{"compound": "alpha-CdO4U", "system": "ε_biax = +1.5% in the (0001) plane", "method": "mBEEF", "calculated minimum vertical band gap [eV]": 2.351}
{"compound": "C5H5NTe3", "space_group": "P-1, #2", "method": "HSE06+D3(BJ)", "calculated minimum vertical band gap [eV]": 1.036}
{"compound": "CdPbRb4SnZn", "space_group": "Cm, #8", "method": "r2SCANh", "calculated minimum vertical band gap [eV]": 1.021}
{"compound": "ordered Cu2Cd0.5Hg0.5SnTe4", "space_group": "Amm2, #38", "system": "P = 2 GPa", "method": "SCAN0", "calculated minimum vertical band gap [eV]": 1.141}